Simulation summary

Formula  System  Functional  Remark  Result
the reactant complex of the gas-phase protolysis MoO2F2 + H2O2 → MoO2(OOH)F + HF  singlet  ωB97M-V//ωB97X-D3(BJ)  not checked against measurements  H(298 K) − ΣH(free reactants, 298 K) -45.6 kJ/mol
otherwise H-terminated Si(001)-2×1  band of the antisymmetric deformation of GeH3 bonded to Ge (2 modes per cell) at the reacting site after the step Ge2H6(g) → Ge2H5* + H* (at the two atoms of one dimer (bare Si and bare Si)), slab model with a cell area of 2.4 nm²  PBEsol  not checked against measurements; the product may have lower forms  infrared intensity per cell for polarization perpendicular to the surface 17 km/mol
the reaction AlH(CH3)2I* → AlH(CH3)2* + I* on Al/Cu-terminated η2-CuAl(001) (axes b < c < a)  -  harmonic transition-state theory on optB88-vdW//rev-vdW-DF2  the same calculation in rev-vdW-DF2 missed its lab check on barriers  log10 k_fwd (s⁻¹) at 200 °C 7.8; log10 k_fwd (s⁻¹) at 300 °C 8.6; log10 k_fwd (s⁻¹) at 400 °C 9.1; log10 of the reverse rate constant in s⁻¹ at 300 °C, per site at unit coverages 8.2
substitutional aluminum (Al_In) with additional fluorine near the a-HfO2/a-In2O3 heterointerface  0.3 Å into the a-In2O3 from interface 1  r2SCAN  one site in one model; the passivant doesn't stay bonded at the defect; not checked against measurements  ΔE of the passivation reaction with F2 molecules as reference, EF = midgap of a-In2O3 (ΔE < 0 exothermic) -1.76 eV; ΔE of the reaction defect + HF → passivated defect + 1/2 H2 at EF = midgap of amorphous In2O3 (ΔE < 0 exothermic) 1.06 eV
hydrolysis of the Si–O bond in SiF3-OHf(OH)3 (hafnium silicate cluster model) by water in aqueous solution  +3 explicit H2O, pure H2O, associative  ωB97M-V/SMD//B3LYP-D4  this method missed its lab check; includes the metal's uptake of water; the metal may hold too few waters; forms with a further bridge, which can be much lower, were left out  electronic energy ΔE of the prereaction complex referenced to the free reactants -106.9 kJ/mol; TS1 electronic energy relative to infinitely separated reactants (Si-O bond forming, H transferring) -86.5 kJ/mol; electronic energy of the first intermediate (adduct) relative to the separated reactants -123.8 kJ/mol; relative electronic energy of TS2 (2 H transfers, separated reactants as zero) -78.6 kJ/mol; ΔE_elec of INT2 (adduct) vs. separated reactants -110.8 kJ/mol; ΔEel(TS3, Si–O formation) vs. separated reactants -80.1 kJ/mol
the reaction Hf(CH3)Cp2* → Hf(CH3)(Cp)* + (Cp)* on Hf/N-terminated HfN(100)  -  r2SCAN+rVV10//rev-vdW-DF2  the same calculation in rev-vdW-DF2 missed its lab check  forward activation barrier from the adsorbed reactant 1.09 eV
adsorbed I atom on CoSi2(110) with mixed Co–Si termination  -  optB88-vdW//rev-vdW-DF2  the same calculation in rev-vdW-DF2 missed its lab check on binding energies  ΔG_ads (harmonic approximation, 200 °C, 10 Pa) -1.60 eV; ΔG_ads (harmonic approximation, 300 °C, 10 Pa) -1.40 eV; ΔG_ads (harmonic approximation, 400 °C, 10 Pa) -1.20 eV
bare GaN(10-10)  Ta atom (bonded to 5 Cl, and to 2 N of the surface) of intact adsorbed TaCl5, coverage 1.01 per nm²  r2SCAN+rVV10  partly dissociated, with a bond stretched by over 18%  Ta-Cl bond length (min) 2.34 Å; distance from Ta to its farthest bonded Cl neighbor 2.69 Å; adsorbate–surface Ta–N bond length 2.05 Å; vertical distance above the highest heavy atom of the adsorbate-free surface 1.6 Å
the gas-phase ion-pair formation e⁻ + WCl5(NHtBu) → WCl4(NHtBu)⁺ + Cl⁻ + e⁻  -  PBE0-D3(BJ)//ωB97X-D3(BJ)  not checked against measurements  thermodynamic threshold energy at 0 K 6.30 eV
gaseous TiBr4  name: titanium tetrabromide  binary-encounter-Bethe (BEB) theory on G0W0 levels//ωB97X-D3(BJ)  not checked against measurements  Maxwellian electron-impact ionization rate coefficient at Te = 2 eV 5.6e-16 m³/s; Maxwellian electron-impact ionization rate coefficient at Te = 3 eV 5e-15 m³/s; Maxwellian electron-impact ionization rate coefficient at Te = 5 eV 3.3e-14 m³/s; Maxwellian electron-impact ionization rate coefficient at Te = 10 eV 1.6e-13 m³/s
WCl5/Pd(111), clean surface  undissociated, 0.95 molecules/nm²  r2SCAN+rVV10  -  adsorption-induced deformation energy of the surface 0.08 eV; deformation energy of the adsorbate 2.11 eV; interaction energy between the deformed adsorbate and the deformed surface -5.80 eV; adsorption energy contribution from nonlocal vdW correlation -0.95 eV; adsorption-induced change in zero-point energy 0.00 eV; top harmonic vibrational wavenumber of the adsorbate 355 cm-1
Zn2SnO4 (P4122), with 3.12% of O replaced by Cl (1.5 × 10^21 cm^-3)  dopants neutral and periodically repeated, neighbours 3 Zn and 1 Sn, cell held at the undoped r2SCAN lattice, Wyckoff site symmetry 1, SOC off  r2SCAN  not checked against measurements  rms electron–defect scattering matrix element of the dopant multiplied by supercell volume Ω, for q = 0.81 Å⁻¹ at 1.69 eV from the conduction band edge 15 eV Å³
Ru/1T-PtS2 monolayer (single adatom)  -  r2SCAN+rVV10  this method missed its lab check on metal adatoms; a lower site may have been missed; functionals disagree on its spin; one such structure, met by chance  adsorption energy relative to the gas-phase atom after incorporation into or restructuring of the surface -3.861 eV
F-43m GaP with [S_P] = 1.5×10²¹ cm⁻³ (6.25% of P sites)  periodically doped with neutral impurities, r2SCAN cell parameters from before doping, excluding SOC  HSE06 on r2SCAN geometries  not checked against measurements  L-valley energy relative to the conduction band minimum in the undoped host 0.238 eV; change with doping in the height of the L valley above the conduction band edge 0.032 eV; energy of the zone-centre electron valley measured from the conduction-band edge, without doping 0.505 eV; doping-induced shift of the Γ valley relative to the conduction band edge -0.076 eV
SiH3Cl adsorbed on Si-terminated TaSi2(10-12) precovered with 7.9 Br per nm²  1.53 nm² cell  rev-vdW-DF2  this method missed its lab check on clean surfaces; the surface itself rearranges; an adsorbed state may be short-lived; the layer has a lower arrangement that the search missed; may include a further rebuilding of the surface  adsorption energy, with more negative values meaning stronger binding -0.26 eV
the reaction Mo(CH2CHCH2)Cp(CO)2* → Mo(CH2CHCH2)(CO)2* + (Cp)* on Mo(321) precovered with 10.8 O per nm²  1.67 nm² cell  rev-vdW-DF2  this method missed its lab check on clean surfaces' barriers; the barrier may be far too high, as the path may not begin at the reactant's lowest pose; the layer rearranges into a higher form than its reference, and a lower one may exist; the path may rise further; any barrier to entering the layer is left out; only an estimate, as no saddle converged  saddle-point energy with respect to the gaseous reactant 0.22 eV